DFT results

pristine Ru(0001), reaction Hf(MeCp)2Me(OMe) → C14H19HfO* + H* (by C-H scission; Hf(MeCp)2Me(OMe) = methoxo(methyl)bis(methylcyclopentadienyl)hafnium) at a full inhibitor layer of bis(dimethylamino)dimethylsilane (bound by SiMe2(NMe2)2 → SiC6H17N2* + ½ H2; 1.9 per nm²), cell footprint 1.57 nm² / r²SCAN+rVV10 (remark: the inhibitors move aside, over an unknown barrier) / reacting C···H separation at the transition state 1.52 Å / reacting H···Ru separation at the transition state 2.10 Å / reacting C···Ru separation at the transition state 2.34 Å